Simulation summary

We ran HSE06-D3(BJ)//r²SCAN+rVV10 on the reaction PH3(g) → PH2* + H* (dissociative adsorption) at the two atoms of one dimer (bare As and bare As) on clean AlAs(001)-c(4×4)β (the dimer is the middle one of its block, 1.28 nm² cell) (remark: its k-points omit Γ, so the gap may be too wide; other bonds change too) and found that its computed gap of the thin slab with its surface states (with the products adsorbed) is 1.17 eV. When the etch step (*N)SiF3 + HF(g) + NH3(g) → *NH + NH3(g) + SiF4(g) (HF breaking the last Si-N back bond, with NH3 as the proton's relay; once the site has reacted with 2 HF; the site also has a dative bond to *NH2) on β-Si3N4(10-10) with NH2 and NH coverages of 4.5 and 4.5 nm⁻² (simulation cell of 1.32 nm²) is calculated with HSE06-D3(BJ)//r²SCAN+rVV10, the computed gap of the thin slab with its surface states (before the step) is 4.70 eV, the highest occupied level of the slab (before the step, relative to vacuum) is -5.64 eV, the lowest unoccupied level of the slab (before the step, relative to vacuum) is -0.94 eV, the computed gap of the thin slab with its surface states (after the step, with any gaseous product gone) is 4.59 eV, the highest occupied level of the slab (after the step, with any gaseous product gone, relative to vacuum) is -5.48 eV and the lowest unoccupied level of the slab (after the step, with any gaseous product gone, relative to vacuum) is -0.89 eV.